We ran r²SCAN+rVV10 on the band of the Si-O stretch of OH bonded to Si (mixed with the motion of the slab's own bonds; bend of OH bonded to Si; 2 modes per cell) at the reacting site before the step O-SiMe3* + ZnEt2 → O-ZnEt* + SiMe3Et (earlier: SiMe3(NMe2) binds at O-H and loses NMe2 as HNMe2) on α-cristobalite SiO2(101) with 4.9 single silanols per nm² (1.6 nm² cell) and found that its average length of the bonds undergoing the stretching vibration is 1.624 Å, its longitudinal interatomic force constant (Cartesian IFC) of the bond is 27.3 eV/Å² and its contribution of the assigned motion to the band is 58 %.